We ran PBEsol on NaHgBi (P6₃mc) and found that its full-QHA α_V/3 at room temperature (PBEsol) is 27.9 10⁻⁶/K, its magnitude ratio of negative to positive mode contributions to the CTE at room temperature (PBEsol) is 0.0 % and its adiabatic temperature rise per unit pressure at room temperature (PBEsol) is 14.3 K/GPa.
We ran PBEsol, fully quasi-harmonic on ScZrGaN (P6₃mc) and found that its full-QHA α_V/3 at room temperature (PBEsol) is 7.9 10⁻⁶/K.
We ran PBEsol, fully quasi-harmonic on Ho₃In (Pm-3m) and found that its full-QHA α_V/3 at room temperature (PBEsol) is 13.6 10⁻⁶/K.
When ZrTaN₂ (P6₃/mmc) is calculated with PBEsol, fully quasi-harmonic, the full-QHA α_V/3 at room temperature (PBEsol) is 6.1 10⁻⁶/K.
When BeO (P42/mnm) is calculated with PBEsol, fully quasi-harmonic, the full-QHA α_V/3 at room temperature (PBEsol) is 4.7 10⁻⁶/K. Experimentally, BeO (P63mc) has a linear thermal expansion coefficient of 9 10⁻⁶/K (average value).
We ran PBEsol on Th₅Bi₃Sb (P6₃/mcm) and found that its full-QHA α_V/3 at room temperature (PBEsol) is 10.9 10⁻⁶/K, its magnitude ratio of negative to positive mode contributions to the CTE at room temperature (PBEsol) is 0.0 % and its mismatch in average coefficient of linear thermal expansion (CLTE) between 300 and 1000 K against a reference of 8 × 10⁻⁶/K (PBEsol) is 2.6 10⁻⁶/K.
We ran PBEsol on Li5Pt6P6 (Im-3m) and found that its full-QHA α_V/3 at room temperature (PBEsol) is 12.8 10⁻⁶/K and its magnitude ratio of negative to positive mode contributions to the CTE at room temperature (PBEsol) is 0.0 %.
We ran PBEsol on PrMgAu₂ (P6₃/mmc) and found that its full-QHA α_V/3 at room temperature (PBEsol) is 15.9 10⁻⁶/K, its magnitude ratio of negative to positive mode contributions to the CTE at room temperature (PBEsol) is 0.0 % and its PBEsol thermal expansion mismatch with 21 × 10⁻⁶/K (average linear coefficient at room temperature) is 6.5 10⁻⁶/K.
We ran PBEsol, fully quasi-harmonic on GaGe₃Si₆ (I-4m2) and found that its full-QHA α_V/3 at room temperature (PBEsol) is 3.2 10⁻⁶/K.
When L21 DyCu₂In is calculated with PBEsol, the full-QHA α_V/3 at room temperature (PBEsol) is 17.8 10⁻⁶/K and the degree of cancellation of the positive part of the thermal expansion by negative-γ phonon modes at room temperature with the PBEsol functional is 0.0 %.
When PmInTe₂ (R-3m) is calculated with PBEsol, fully quasi-harmonic, the full-QHA α_V/3 at room temperature (PBEsol) is 22.6 10⁻⁶/K.
We ran PBEsol on Zn₃NbN₄ (P-43m) and found that its full-QHA α_V/3 at room temperature (PBEsol) is 4.7 10⁻⁶/K and its magnitude ratio of negative to positive mode contributions to the CTE at room temperature (PBEsol) is 22 %.